Calculated properties

formula, case, theory, remark, result
3C-SiC (F-43m) at a substitutional B doping level of 4.5×10²⁰/cm³ (0.926% of Si sites), "periodic charge-neutral doping, pristine r2SCAN lattice constants, SOC not included", LAK on r2SCAN geometries, not checked against measurements, "E_VBM − E_F (pristine host, rigid bands, equal hole concentration) 0.068 eV; g(E_F) of the undoped host in the rigid-band model at equal hole concentration 9.3e+21 per eV per cm³"
Si3Ge (P-4m2) with Al on 3.12% of the Ge sites (3.8×10²⁰ cm⁻³), "ordered alloy, periodic array of neutral dopants, at the undoped r2SCAN lattice, no spin-orbit coupling", HSE06 on r2SCAN geometries, not checked against measurements, E_VBM − E_F 0.179 eV; height of the conduction-band minimum (CBM) above the Fermi energy 1.030 eV
3C-SiC (F-43m) with Al on 1.56% of the Si sites (7.6×10²⁰ cm⁻³), "periodic array of neutral dopants, at the undoped r2SCAN lattice, no spin-orbit coupling", TASK on r2SCAN geometries, not checked against measurements, "VBM position above E_F in the charged, jellium-compensated undoped cell with the same hole count 0.100 eV"
Ta-doped 2H-MoS2 (P63/mmc) with 4.17% of Mo sites substituted (7.7×10²⁰ cm⁻³), "neutral dopants periodically arranged in the layered bulk, cell fixed to the undoped r2SCAN+rVV10 one, spin-orbit interaction omitted", r2SCAN on r2SCAN+rVV10 geometries, not checked against measurements, E_VBM − E_F 0.352 eV; height of the conduction-band minimum (CBM) above the Fermi energy 1.343 eV
GaAs (F-43m) with C on 3.7% of the As sites (8.1×10²⁰ cm⁻³), "periodic array of neutral dopants, at the undoped r2SCAN lattice, no spin-orbit coupling", TASK on r2SCAN geometries, not checked against measurements, "VBM position above E_F in the charged, jellium-compensated undoped cell with the same hole count 0.263 eV"
InP (F-43m) with Ge on 6.25% of the P sites (1.2×10²¹ cm⁻³), "periodic array of neutral dopants, at the undoped r2SCAN+rVV10 lattice, no spin-orbit coupling", LAK on r2SCAN geometries, not checked against measurements, "E_VBM − E_F (pristine host, rigid bands, equal hole concentration) 0.258 eV; g(E_F) of the undoped host in the rigid-band model at equal hole concentration 7.5e+21 per eV per cm³"
germanium-doped InAs (F-43m) with a dopant concentration of 5.6×10²⁰ atoms/cm³ (3.12% of the arsenic replaced), "neutral dopants in a periodic supercell, lattice constants fixed at the undoped r2SCAN+rVV10 values, without SOC", LAK on r2SCAN geometries, not checked against measurements, "E_VBM − E_F (pristine host, rigid bands, equal hole concentration) 0.176 eV; g(E_F) of the undoped host in the rigid-band model at equal hole concentration 4.9e+21 per eV per cm³"
4H-SiC (P63mc) doped with aluminum to 1.3×10²¹ cm⁻³ (2.78% of the silicon sites), "periodic neutral impurity centers of 3m symmetry, hexagonal site with a first shell of 4 C, pristine r2SCAN lattice vectors, non-SOC calculation", LAK on r2SCAN geometries, "not checked against measurements; another form is close in energy, and other methods may prefer it", "E_VBM − E_F (pristine host, rigid bands, equal hole concentration) 0.200 eV; g(E_F) of the undoped host in the rigid-band model at equal hole concentration 1e+22 per eV per cm³"
zinc-doped GaAs (F-43m) with a dopant concentration of 6.9×10²⁰ atoms/cm³ (3.12% of the gallium replaced), "periodic charge-neutral doping, pristine r2SCAN lattice constants, SOC not included", TASK on r2SCAN geometries, not checked against measurements, E_VBM − E_F 0.229 eV; height of the conduction-band minimum (CBM) above the Fermi energy 1.753 eV
Si3Ge (P-4m2) with B on 12.5% of the Ge sites (1.5×10²¹ cm⁻³), "ordered alloy, periodic array of neutral dopants, at the undoped r2SCAN lattice, no spin-orbit coupling", LAK on r2SCAN geometries, not checked against measurements, E_VBM − E_F 0.408 eV; height of the conduction-band minimum (CBM) above the Fermi energy 1.343 eV
InAs (F-43m) with Cd on 3.7% of the In sites (6.6×10²⁰ cm⁻³), "periodic array of neutral dopants, at the undoped r2SCAN+rVV10 lattice, no spin-orbit coupling", r2SCAN meta-GGA, not checked against measurements, E_VBM − E_F 0.200 eV; height of the conduction-band minimum (CBM) above the Fermi energy 0.316 eV
"1.56 at.% Tl-substituted Ge (Fd-3m, impurity density 6.8×10²⁰ cm⁻³)", "neutral dopants in a periodic supercell, undoped r2SCAN lattice parameters, without SOC, CBM taken at L", HSE06 on r2SCAN geometries, not checked against measurements, "E_VBM − E_F (pristine host, rigid bands, equal hole concentration) 0.322 eV; g(E_F) of the undoped host in the rigid-band model at equal hole concentration 3.4e+21 per eV per cm³"
SiGe (F-43m) with B on 6.25% of the Si sites (1.5×10²¹ cm⁻³), "ordered alloy, periodic array of neutral dopants, at the undoped r2SCAN lattice, no spin-orbit coupling", TASK on r2SCAN geometries, not checked against measurements, E_VBM − E_F 0.503 eV; height of the conduction-band minimum (CBM) above the Fermi energy 1.578 eV
2H-MoTe2 (P63/mmc) with As on 2.08% of the Te sites (5.4×10²⁰ cm⁻³), "bulk layered crystal, periodic array of neutral dopants, at the undoped r2SCAN+rVV10 lattice, no spin-orbit coupling", TASK on r2SCAN+rVV10 geometries, not checked against measurements; the sampled k-points may miss some valleys, "VBM position above E_F in the charged, jellium-compensated undoped cell with the same hole count 0.131 eV"
"P-doped 2H-MoS2 (P63/mmc, 6.25% of S sites substituted, 2.3×10²¹ cm⁻³)", "neutral dopants periodically arranged in the layered bulk, cell fixed to the undoped r2SCAN+rVV10 one, spin-orbit interaction omitted", r2SCAN on r2SCAN+rVV10 geometries, not checked against measurements, "E_VBM − E_F (pristine host, rigid bands, equal hole concentration) 0.709 eV; g(E_F) of the undoped host in the rigid-band model at equal hole concentration 8.5e+21 per eV per cm³"
Si3Ge (P-4m2) with Al on 6.25% of the Ge sites (7.5×10²⁰ cm⁻³), "ordered alloy, periodic array of neutral dopants, at the undoped r2SCAN lattice, no spin-orbit coupling", LAK on r2SCAN geometries, not checked against measurements, E_VBM − E_F 0.263 eV; height of the conduction-band minimum (CBM) above the Fermi energy 1.161 eV
"Nb-doped 2H-WS2 (P63/mmc, 12.5% of W sites substituted, 2.3×10²¹ cm⁻³)", "neutral dopants periodically arranged in the layered bulk, cell fixed to the undoped r2SCAN+rVV10 one, spin-orbit interaction omitted", HSE06 on r2SCAN+rVV10 geometries, not checked against measurements, "VBM position above E_F in the charged, jellium-compensated undoped cell with the same hole count 0.773 eV"
SiGe (F-43m) with In on 3.7% of the Ge sites (8.7×10²⁰ cm⁻³), "ordered alloy, periodic array of neutral dopants, at the undoped r2SCAN lattice, no spin-orbit coupling", HSE06 on r2SCAN geometries, not checked against measurements, "E_VBM − E_F (pristine host, rigid bands, equal hole concentration) 0.323 eV; g(E_F) of the undoped host in the rigid-band model at equal hole concentration 4.3e+21 per eV per cm³"
carbon-doped InP (F-43m) with a dopant concentration of 7.3×10²⁰ atoms/cm³ (3.7% of the phosphorus replaced), "neutral dopants in a periodic supercell, lattice constants fixed at the undoped r2SCAN+rVV10 values, without SOC", LAK on r2SCAN geometries, not checked against measurements, E_VBM − E_F 0.177 eV; height of the conduction-band minimum (CBM) above the Fermi energy 1.605 eV
gallium-doped SiGe (F-43m) with a dopant concentration of 2.2×10²⁰ atoms/cm³ (0.926% of the silicon replaced), "periodically doped ordered alloy, neutral impurities, r2SCAN cell parameters from before doping, excluding SOC", LAK on r2SCAN geometries, not checked against measurements, E_VBM − E_F 0.128 eV; height of the conduction-band minimum (CBM) above the Fermi energy 1.208 eV
Si (Fd-3m) with B on 1.85% of the Si sites (9.2×10²⁰ cm⁻³), "periodic array of neutral dopants, at the undoped r2SCAN lattice, no spin-orbit coupling", TASK on r2SCAN geometries, not checked against measurements, "VBM position above E_F in the charged, jellium-compensated undoped cell with the same hole count 0.323 eV"
GaAs (F-43m) with Ge on 3.7% of the As sites (8.1×10²⁰ cm⁻³), "periodic array of neutral dopants, at the undoped r2SCAN lattice, no spin-orbit coupling", TASK on r2SCAN geometries, not checked against measurements, "E_VBM − E_F (pristine host, rigid bands, equal hole concentration) 0.263 eV; g(E_F) of the undoped host in the rigid-band model at equal hole concentration 4.9e+21 per eV per cm³"
aluminum-doped SiGe (F-43m) with a dopant concentration of 7.3×10²⁰ atoms/cm³ (3.12% of the germanium replaced), "periodically doped ordered alloy, neutral impurities, r2SCAN cell parameters from before doping, excluding SOC", TASK on r2SCAN geometries, not checked against measurements, "VBM position above E_F in the charged, jellium-compensated undoped cell with the same hole count 0.329 eV"
V-doped 2H-WSe2 (P63/mmc) with 2% of W sites substituted (3.2×10²⁰ cm⁻³), "neutral dopants periodically arranged in the layered bulk, cell fixed to the undoped r2SCAN+rVV10 one, spin-orbit interaction omitted", r2SCAN on r2SCAN+rVV10 geometries, not checked against measurements, "E_VBM − E_F (pristine host, rigid bands, equal hole concentration) 0.200 eV; g(E_F) of the undoped host in the rigid-band model at equal hole concentration 2.5e+21 per eV per cm³"
Ta-doped 2H-MoS2 (P63/mmc) with 2% of Mo sites substituted (3.7×10²⁰ cm⁻³), "neutral dopants periodically arranged in the layered bulk, cell fixed to the undoped r2SCAN+rVV10 one, spin-orbit interaction omitted", r2SCAN on r2SCAN+rVV10 geometries, not checked against measurements, E_VBM − E_F 0.223 eV; height of the conduction-band minimum (CBM) above the Fermi energy 1.229 eV
V-doped 2H-WS2 (P63/mmc) with 2% of W sites substituted (3.7×10²⁰ cm⁻³), "neutral dopants periodically arranged in the layered bulk, cell fixed to the undoped r2SCAN+rVV10 one, spin-orbit interaction omitted", TASK on r2SCAN+rVV10 geometries, not checked against measurements, "VBM position above E_F in the charged, jellium-compensated undoped cell with the same hole count 0.279 eV"
"Al-doped Si3Ge (P-4m2, 1.5×10²¹ cm⁻³, 4.17% of Si sites substituted)", "ordered alloy, periodic array of neutral dopants, site beside 2 Si and 2 Ge, at the undoped r2SCAN lattice, site symmetry mm2, no spin-orbit coupling", LAK on r2SCAN geometries, "not checked against measurements; another form is close in energy, and other methods may prefer it", "VBM position above E_F in the charged, jellium-compensated undoped cell with the same hole count 0.420 eV"
zinc-doped InAs (F-43m) with a dopant concentration of 6.6×10²⁰ atoms/cm³ (3.7% of the indium replaced), "neutral dopants in a periodic supercell, lattice constants fixed at the undoped r2SCAN+rVV10 values, without SOC", TASK on r2SCAN geometries, not checked against measurements, "E_VBM − E_F (pristine host, rigid bands, equal hole concentration) 0.210 eV; g(E_F) of the undoped host in the rigid-band model at equal hole concentration 4.9e+21 per eV per cm³"
zinc-doped InAs (F-43m) with a dopant concentration of 2.8×10²⁰ atoms/cm³ (1.56% of the indium replaced), "neutral dopants in a periodic supercell, lattice constants fixed at the undoped r2SCAN+rVV10 values, without SOC", r2SCAN meta-GGA, not checked against measurements, E_VBM − E_F 0.113 eV; height of the conduction-band minimum (CBM) above the Fermi energy 0.246 eV
4H-SiC (P63mc) doped with gallium to 1.0×10²¹ cm⁻³ (2.08% of the silicon sites), "periodic neutral impurity centers of 3m symmetry, hexagonal site with a first shell of 4 C, pristine r2SCAN lattice vectors, non-SOC calculation", HSE06 on r2SCAN geometries, "not checked against measurements; another form is close in energy, and other methods may prefer it", "VBM position above E_F in the charged, jellium-compensated undoped cell with the same hole count 0.183 eV"
gallium-doped SiGe (F-43m) with a dopant concentration of 7.3×10²⁰ atoms/cm³ (3.12% of the germanium replaced), "periodically doped ordered alloy, neutral impurities, r2SCAN cell parameters from before doping, excluding SOC", HSE06 on r2SCAN geometries, not checked against measurements, E_VBM − E_F 0.289 eV; height of the conduction-band minimum (CBM) above the Fermi energy 1.309 eV
"Ga-doped Si3Ge (P-4m2, 2.08% of Si sites substituted, 7.5×10²⁰ cm⁻³)", "ordered alloy, periodic array of neutral dopants, site beside 2 Si and 2 Ge, at the undoped r2SCAN lattice, site symmetry mm2, no spin-orbit coupling", LAK on r2SCAN geometries, "not checked against measurements; another form is close in energy, and other methods may prefer it", E_VBM − E_F 0.259 eV; height of the conduction-band minimum (CBM) above the Fermi energy 1.125 eV